Calculated properties

compound & case & functional & remark & result \\
\hline
aqueous WO2(OH)-OWO2OH + H3PO4 reaction (W–O cleavage, WO3 cluster model) & plus 3 explicit H2O, etchant conc. 1 M, route beginning with attachment of the incoming group to the metal & ωB97M-V/SMD//B3LYP-D4 & this method missed its lab check; includes the metal's uptake of water; the metal may hold too few waters; forms with a further bridge, which can be much lower, were left out & ΔG of the intermediate vs. separated reactants (bond intact, new ligand other than H2O on the metal, 25 °C) -50.9 kJ mol⁻¹; ΔG‡(TS2) with respect to the separated reactants for W–O bond scission at 25 °C -0.8 kJ mol⁻¹; ΔGPC relative to isolated reactants (T = 25 °C) -21.8 kJ mol⁻¹ \\
aqueous YCl2(H2O)-OY(OH)2(H2O) + HCl reaction (Y–O cleavage, Y2O3 cluster model) & 3 extra explicit H2O, [preassociated etchant] = 1 M, via initial coordination of the entering group to the metal & ωB97M-V/SMD//B3LYP-D4 & this method missed its lab check; includes the metal's uptake of water; the metal may hold too few waters; forms with a further bridge, which can be much lower, were left out & ΔG of the intermediate vs. separated reactants (bond intact, new ligand other than H2O on the metal, 25 °C) -158.3 kJ mol⁻¹; ΔG‡(TS2) with respect to the separated reactants for Y–O bond scission at 25 °C -106.4 kJ mol⁻¹; ΔGPC relative to isolated reactants (T = 25 °C) -117.1 kJ mol⁻¹ \\
Y-O bond breaking by F⁻(aq) in Y2O3 modeled as an YCl2(H2O)-OY(OH)2(H2O) cluster & plus 3 explicit H2O, etchant conc. 1 M, route beginning with attachment of the incoming group to the metal & LC-ωPBE-D3(BJ)/SMD//B3LYP-D4 & this method missed its lab check; includes the metal's uptake of water; the metal may hold too few waters; forms with a further bridge, which can be much lower, were left out & ΔG of the intermediate vs. separated reactants (bond intact, new ligand other than H2O on the metal, 25 °C) -106.0 kJ mol⁻¹; G_rel of transition state 2 (H transfer and Y–O bond rupture, 25 °C, zero at the isolated reactants) -55.0 kJ mol⁻¹; ΔGPC relative to isolated reactants (T = 25 °C) -69.2 kJ mol⁻¹ \\